Computed values

| Compound | System | Theory | Remark | Δ_rH(298 K) [eV] |
|---|---|---|---|---|
| reaction Ir(EtCp)(chd)(g) + 13/2 N2H4(g) → Ir(s) + 13 HCN(g) + 15 H2(g) | chd: 1,3-cyclohexadiene | ωB97M(2) with measured sublimation enthalpies | the same calculation in ωB97M-V missed its lab check | 10.63 |